Simulation summary

Q: What does GGA-PBE give for WTi2VO8 (C2/m, monoclinic) ((010)-plane biaxial strain: +0.5%)?
A: The a-axis length is 9.444 angstrom, the lattice constant b is 5.913 angstrom, the c-axis length is 4.722 angstrom, the crystal density is 5.776 g/cm³, the mean distance to the closest neighbouring atom is 1.960 angstrom and the shortest O–neighbor distance in the first coordination shell is 1.940 angstrom.

Q: What does GGA-PBE give for HfZr2TiSi4 (Pm)?
A: The a-axis length is 5.239 angstrom, the lattice constant b is 3.764 angstrom, the c-axis length is 6.881 angstrom, the crystal density is 6.379 g/cm³, the mean distance to the closest neighbouring atom is 2.576 angstrom and the β (conventional cell) is 90.47 degrees.

Q: What does PBE+D3(BJ) give for WSTe (Cm, monoclinic) (ε_[100] = -1.6%, uniaxial)?
A: The a-axis length is 13.35 angstrom, the lattice constant b is 3.339 angstrom, the c-axis length is 10.24 angstrom, the crystal density is 8.978 g/cm³, the mean distance to the closest neighbouring atom is 2.501 angstrom and the shortest S–neighbor distance in the first coordination shell is 2.390 angstrom.

Q: What does GGA-PBE give for GeSiO4 (R-3m)?
A: The a-axis length is 5.438 angstrom, the c-axis length is 26.97 angstrom, the crystal density is 2.376 g/cm³ and the mean distance to the closest neighbouring atom is 1.660 angstrom.

Task: estimate the r2SCAN+D3(BJ) result for Y2Bi2Se3Te3 (Cm).
Answer: a-axis length 20.31 angstrom, lattice constant b 4.241 angstrom, c-axis length 7.336 angstrom, crystal density 6.436 g/cm³, mean distance to the closest neighbouring atom 2.927 angstrom and β (conventional cell) 96.94 degrees

Task: estimate the PBE+U result for Sr2GdAu5S6 (C2/m, monoclinic).
Answer: a-axis length 14.16 angstrom, lattice constant b 4.135 angstrom, c-axis length 10.92 angstrom and β (conventional cell) 97.60 degrees

Task: estimate the GGA-PBEsol result for CdZnSn2O6 (R3, rhombohedral) ((0001)-plane biaxial strain: +1%).
Answer: a-axis length 5.469 angstrom, c-axis length 14.27 angstrom, crystal density 6.890 g/cm³, mean distance to the closest neighbouring atom 2.074 angstrom, shortest O–neighbor distance in the first coordination shell 2.053 angstrom and maximum distance from O to its first-shell neighbors 2.307 angstrom

Q: What does GGA-PBEsol give for CuInAsCl (I212121) (+3.6% biaxial strain in the (001) plane)?
A: The a-axis length is 6.053 angstrom, the lattice constant b is 6.317 angstrom, the c-axis length is 10.22 angstrom, the crystal density is 4.909 g/cm³, the mean distance to the closest neighbouring atom is 2.434 angstrom and the shortest Cu–neighbor distance in the first coordination shell is 2.337 angstrom.

Task: estimate the GGA-PBE result for Cu6GaBi (P-6m2, hexagonal) ((0001)-plane biaxial strain: +0.5%).
Answer: a-axis length 5.703 angstrom, c-axis length 4.182 angstrom, crystal density 9.306 g/cm³, mean distance to the closest neighbouring atom 2.593 angstrom, shortest Bi–neighbor distance in the first coordination shell 2.795 angstrom and maximum distance from Bi to its first-shell neighbors 2.851 angstrom

Q: What does PBE+D3(BJ) give for TiPSe3 (R-3, rhombohedral)?
A: The a-axis length is 6.254 angstrom, the c-axis length is 18.72 angstrom, the crystal density is 4.961 g/cm³ and the mean distance to the closest neighbouring atom is 2.329 angstrom.

Task: estimate the GGA-PBE result for NaLiTa2O6 (R3, rhombohedral) (ε_[0001] = +0.75%, uniaxial).
Answer: a-axis length 5.388 angstrom, c-axis length 14.00 angstrom, crystal density 6.906 g/cm³, mean distance to the closest neighbouring atom 1.999 angstrom, shortest Na–neighbor distance in the first coordination shell 2.322 angstrom and maximum distance from Na to its first-shell neighbors 2.575 angstrom

Q: What does r²SCAN give for Ta2W2Mo3 (C2/m, monoclinic)?
A: The a-axis length is 18.32 angstrom, the lattice constant b is 4.517 angstrom, the c-axis length is 2.781 angstrom, the crystal density is 14.77 g/cm³, the mean distance to the closest neighbouring atom is 2.747 angstrom and the β (conventional cell) is 95.99 degrees.

Q: What does GGA-PBEsol give for MgCu2 (Fd-3m) (at 5 GPa)?
A: The a-axis length is 6.842 angstrom, the crystal density is 6.278 g/cm³, the mean distance to the closest neighbouring atom is 2.558 angstrom, the shortest Cu–neighbor distance in the first coordination shell is 2.419 angstrom, the maximum distance from Cu to its first-shell neighbors is 2.419 angstrom and the volumetric change is -4.228 %.
As measured, MgCu2 (Fd-3m) at ambient pressure has a density of 5.76 g/cm³ (single crystal, 298 K). As measured, MgCu2 (C15, Fd-3m) at ambient pressure has a = 7.08 Å.

Task: estimate the GGA-PBE result for MgSiN2 (magnesium silicon nitride) (R3m, rhombohedral).
Answer: a-axis length 3.098 angstrom, c-axis length 15.98 angstrom, crystal density 3.015 g/cm³, mean distance to the closest neighbouring atom 1.794 angstrom, shortest Si–neighbor distance in the first coordination shell 1.645 angstrom and maximum distance from Si to its first-shell neighbors 1.645 angstrom
Experiment gives MgSiN2 (Pna21) a density of 3140 kg/m³ (ceramic, 300 K).

Q: What does GGA-PBE give for delta-tungsten mononitride (P-6m2, hexagonal) ((0001)-plane biaxial strain: +1.2%)?
A: The a-axis length is 2.906 angstrom, the c-axis length is 2.880 angstrom, the crystal density is 15.60 g/cm³, the mean distance to the closest neighbouring atom is 2.211 angstrom, the shortest W–neighbor distance in the first coordination shell is 2.211 angstrom and the maximum distance from W to its first-shell neighbors is 2.211 angstrom.
Experiment gives unstrained WN (MoC type, hexagonal, P-6m2) a = 2.899, c = 2.832 Å. Experiment gives unstrained WN (hexagonal, P-6m2) a density of 15940 kg/m³.

Task: estimate the GGA-PBE result for WTi3Si4 (Pmm2, orthorhombic) ((001)-plane biaxial strain: +1%).
Answer: a-axis length 3.041 angstrom, lattice constant b 8.237 angstrom, c-axis length 4.816 angstrom, crystal density 6.054 g/cm³, mean distance to the closest neighbouring atom 2.643 angstrom and shortest Ti–neighbor distance in the first coordination shell 2.633 angstrom